Calculated properties

Ag2SbGaTe4 [Ama2]; PET-MAD-S 1.6 (machine-learned potential); cell volume per atom 33.9 Å3/atom
In4PAsSb2 [Amm2], under 1 GPa pressure; B3PW91; cell volume per atom 30.5 Å3/atom
Nb2TiGeC4 [P3m1]; DFT-HSE06; cell volume per atom 13.2 Å3/atom
LaCr2Si2 [I4/mmm], -1.6% uniaxial strain along [110]; DFT-PBEsol; cell volume per atom 17.1 Å3/atom